{"formula": "a-SiO2 (4.1 OH/nm²)", "case": "MoO2Cl2 adsorbed on a full inhibitor layer of butylphosphonic acid (bound by BuPO3H2 + OH* → PC4H10O3* + H2O; 3.4 per nm²), less one molecule per cell,, 1.45 nm² supercell", "xc": "ωB97M-V//r²SCAN+rVV10", "remark": "not checked against measurements; one patch of a glass that a learned potential made; the slab has a lower form", "non-dissociative adsorption energy (negative if bound) [eV]": -1.26}
{"formula": "aqueous [MoO3(C2H4O2)]²⁻", "case": "distorted trigonal bipyramidal, singlet, ligand bound by 2 alcohol O; ligand, in any protonation state: ethylene glycol", "xc": "ωB97M-V/SMD//B3LYP-D4 with no outer waters", "lowest Wiberg bond order from Mo to the ligand's alcohol O": 0.47, "highest Wiberg bond order from Mo to the ligand's alcohol O": 0.54, "min. WBI(Mo=O)": 1.38, "greatest Wiberg BO of any Mo–oxo bond": 1.43}
{"formula": "WCl5 on β-Si3N4(0001) with surface coverages of 6.0 NH2/nm² and 6.0 NH/nm²", "case": "intact molecule, surface coverage 0.67 nm^-2", "xc": "HSE06-D3//r²SCAN+rVV10", "remark": "not checked against measurements", "electronic adsorption energy ΔE_ads, exothermic negative [eV]": -1.82}
{"formula": "a-Al2O3 (7.2 OH/nm²)", "case": "reaction Mo(C6H6)2 → Mo(C6H6)* + C6H6 at a full inhibitor layer of acetylacetone (enol) (bound by Hacac + OH* → C5H7O2* + H2O; 3.6 per nm²), cell footprint 1.11 nm², gas pressure set to 10 Pa", "xc": "transition-state theory on HSE06-D3(BJ)//r²SCAN+rVV10", "remark": "not checked against measurements; a higher saddle may lie on the way; from a constrained structure, not a true saddle; one patch of a glass that a learned potential made; the slab has a lower form; with estimated vibrations", "log10 of the rate constant from the adsorbed state in s⁻¹ at 250 °C": -35.5}
{"formula": "amorphous InGaZnO4 quenched at 270 K/ps", "case": "In atom (neighbours O at 2.08, 2.08, 2.29 and 2.38 Å; nearest metal Ga at 3.19 Å; 2.04 Å from the defect) with the most spin in its sphere at an O vacancy (charge +1; the missing O was bonded to 2 In and 1 Ga; nearest metals In at 2.0 Å, In at 2.1 Å, Ga at 2.3 Å, Ga at 3.5 Å and In at 3.8 Å)", "xc": "LAK on r²SCAN geometries", "remark": "not checked against measurements; a learned potential made the glass; the isotropic part lacks core polarization; this form is never the stable one in HSE06", "isotropic hyperfine parameter a for In-115 [MHz]": 4492, "¹¹⁵In HFCC (smallest-magnitude principal component) [MHz]": 4401, "middle eigenvalue of the In-115 hyperfine matrix (ordered by magnitude) [MHz]": 4405, "largest-magnitude principal value of the ¹¹⁵In hyperfine tensor [MHz]": 4670}
{"formula": "untwisted bilayer MoS2 with stacking sequence AbA-AbA", "case": "with -4% biaxial strain applied, stacking notation starts at the bottom, capitals mark anions", "xc": "r²SCAN+rVV10", "remark": "not checked against measurements", "stacking energy relative to AbA BcB [meV per unit cell]": 59.17, "interlayer gap Δz between the interfacial atomic planes [Å]": 3.705}
{"formula": "monoclinic (P21/c) Hf0.5Zr0.5O2 with N on 1.56% of the anion sites and F on 1.56% of the anion sites", "case": "fully relaxed Hf16Zr16O62NF supercell, one special quasi-random structure", "xc": "r²SCAN+rVV10", "mean Born charge of hafnium [e]": 5.16, "mean Born charge of zirconium [e]": 5.24, "mean Born charge of oxygen [e]": -2.61, "mean Born charge of nitrogen [e]": -3.16, "mean Born charge of fluorine [e]": -1.60}
{"formula": "amorphous SiO2 film with Mo(110) top and bottom electrodes and 1.8 × 10¹⁴ cm⁻² of extra oxygen", "case": "model's 72 O atoms bonded to two Si in the amorphous SiO2 in a stack", "xc": "PBEsol on r²SCAN geometries", "remark": "atoms' shifts narrowly missed their lab check; one small model of the interface; the stack has a lower, rebuilt form; the shift's zero is unsure by a few tenths of an eV", "mean O 1s binding energy shift in the initial-state approximation, relative to the average binding energy in amorphous SiO2 at 3–5.5 Å from the metal [eV]": 0.03, "lower end of the range of initial-state O 1s XPS shifts relative to the mean line 3 to 5.5 Å away from the metal in amorphous SiO2 [eV]": -0.41, "highest initial-state O 1s chemical shift referenced to the mean peak position in amorphous SiO2 between 3 and 5.5 Å from the metal [eV]": 0.52}
{"formula": "extra K atom in organosilicate glass (SiCOH) with one methyl group to each Si", "case": "defect charge +1, ensemble average over cells", "xc": "DD-PBE0 on r²SCAN geometries", "remark": "not checked against measurements; the glass is a bond-switching model", "barrier for 10 Å migration out of its deepest site [eV]": 0.55}
{"formula": "loss of one I atom from adsorbed SiH3I to the surface, forming SiH3* and I*, on Si-terminated TiSi2 (C54) (111)", "xc": "optB88-vdW//rev-vdW-DF2", "remark": "not checked against measurements; a pose with a barely broken bond is lower", "energy change of the surface reaction, each species adsorbed on its own [eV]": -0.59}
{"formula": "the aqueous cleavage of the B-N bond of B(OH)2-NHSiH3 (a cluster model of SiBN) by HF2⁻", "case": "3 further explicit waters, etchant at 1 mol/L, associative path", "xc": "r²SCAN-D4/SMD//B3LYP-D4", "remark": "this method missed its lab check; the change with temperature is unreliable", "log10 of the per-bond transition state theory rate in s⁻¹ at 80 °C in 1 M etchant": 2.3}
{"formula": "a-SiC:H with 42 at.% H (modeled as Si40C44H60)", "case": "reaction Si-Si + HCl → Si-Cl + H-Si of one molecule with one Si-Si bond, attack on one representative Si center with 1 H, 2 C and 1 Si neighbors, breaking its 2.39 Å bond to Si with 2 C and 2 Si neighbors at 95°, 115° and 130° to that bond", "xc": "rev-vdW-DF2 on r²SCAN+rVV10 geometries", "remark": "the same calculation in r2SCAN+rVV10 missed its lab check on reaction energies; the glass is a bond-switching model", "product-state energy with the free molecule plus empty glass as the zero of energy (negative = more stable) [eV]": 0.33}